Calculated properties

gas-phase abstraction Ru(C2H5)Cp(CO)2 + OH → Ru(C2H4)Cp(CO)2 + H2O | ωB97M-V//ωB97X-D3(BJ) (remark: this method missed its lab check on activation energies) | ΔH‡(298 K) relative to separated reactants on the doublet surface: -6.3 kJ/mol